Computed values

Q: What does r²SCAN+rVV10 give for orthorhombic Na2CaI4 [Cmmm, no. 65]?
A: The magnetic moment per atom is 0.00 Bohr magnetons per atom.

Task: estimate the HSE06 result for orthorhombic perovskite CaCrO3.
Answer: magnetic moment per atom 0.00 Bohr magnetons per atom

Task: estimate the r²SCAN result for hexagonal Hf3GaC2 [P63/mmc, no. 194].
Answer: magnetic moment per atom 0.00 Bohr magnetons per atom

Q: What does r²SCAN give for tetragonal Fe4CoAl [P4/mmm, no. 123]?
A: The magnetic moment per atom is 2.01 Bohr magnetons per atom.

Q: What does r²SCAN give for tetragonal Fe2BeSi [I4/mmm, no. 139]?
A: The magnetic moment per atom is 0.00 Bohr magnetons per atom.

Q: What does r²SCAN give for CaAl4 [I4/mmm]?
A: The magnetic moment per atom is 0.00 Bohr magnetons per atom.

Task: estimate the r²SCAN result for hexagonal SrBe3O4 [P-62c, no. 190].
Answer: magnetic moment per atom 0.00 Bohr magnetons per atom

Task: estimate the r²SCAN result for tetragonal Na2PdH4 [I4/mmm, no. 139].
Answer: magnetic moment per atom 0.00 Bohr magnetons per atom